Simulation summary

crystal  space group  theory  E$_{form}$ [eV per atom]
V$_{2}$AgGa  P4/mmm  GGA-PBEsol  0.04